crystal & case & theory & remark & result \\
\hline
reaction Ru(acac)3* + O* → Ru(CH3C(O)CHC(CH2)O)(acac)2* + OH* on Ru(10-15) precovered with 5.9 O per nm² & 1.69 nm² cell, acac: acetylacetonate & harmonic transition-state theory on optB88-vdW//rev-vdW-DF2 & the same calculation in rev-vdW-DF2 missed its lab check on clean surfaces' barriers; the layer rearranges into a higher form than its reference, and a lower one may exist; the search may have missed a lower arrangement of the layer; may be too fast, as any rise to the separated fragments isn't counted & log10 of the forward rate constant in s⁻¹ at 200 °C, per site at unit coverages 1.3; log10 of the forward rate constant in s⁻¹ at 300 °C, per site at unit coverages 3.3; log10 of the forward rate constant in s⁻¹ at 400 °C, per site at unit coverages 4.7 \\
the reaction H2O* → OH* + H* on Ir(211) precovered with 1.6 (EtCp) per nm² & 1.82 nm² cell & harmonic transition-state theory on optB88-vdW//rev-vdW-DF2 & the same calculation in rev-vdW-DF2 missed its lab check on clean surfaces' barriers & log10 of the forward rate constant in s⁻¹ at 200 °C 9.0; log10 of the forward rate constant in s⁻¹ at 300 °C 9.6; log10 of the forward rate constant in s⁻¹ at 400 °C 10.1; log10 k$_{b}$ (s⁻¹ per site, unit coverages) at 300 °C 3.1 \\